Simulation summary

formula & symmetry & case & functional & result \\
\hline
4H-SiC & P63mc & Os on Si's site, 4H polytype, charge +1, spin 1/2, on the quasi-cubic site of Si, about Cs symmetry & PBEsol on HSE06 geometries & N↑ − N↓ summed over all C atoms 0.27 electrons; N↑ − N↓ summed over all Os atoms 0.55 electrons; N↑ − N↓ summed over all Si atoms 0.18 electrons \\
diamond (carbon) & - & Pd(C) defect, charge -1, spin 3/2, about Td symmetry & PBEsol on HSE06 geometries & N↑ − N↓ summed over all C atoms 2.21 electrons; N↑ − N↓ summed over all Pd atoms 0.79 electrons \\